First-principles data

At the HSE06 level, the La–C complex (La_Zr–C_O) in HfZrO4 (space group Pc, #7) (polar orthorhombic phase, Hf and Zr in alternate (001) planes, charge 0, spin 1/2, on the O site with 1 Hf and 2 Zr at a mean 2.11 Å, about C1 symmetry, nucleus: O with 2 Hf at 2.05 to 2.15 Å and 1 Zr at 2.14 Å, 2.86 Å from the atom with the most spin) shows a principal ¹⁷O hyperfine value (smallest in size) of -6.70 MHz, a principal ¹⁷O hyperfine value (middle in size) of -6.78 MHz, a principal ¹⁷O hyperfine value (largest in size) of -15.9 MHz and a core-polarization part of the isotropic ¹⁷O hyperfine coupling of 2.23 MHz.